Within DFT (r2SCAN), the (103) surface of Zr-Fe-Co compound ZrFeCo in Imma is found to have a surface energy of 2.3 J m⁻².

Within the study of a defect (r2SCAN+rVV10, along one configuration coordinate), a Sn_Bi center in strontium bismuth oxide Sr4Bi2O in I4mm is found to have a defect luminescence FWHM at 300 K of 0.26 eV and a defect Huang-Rhys factor S of 10.5.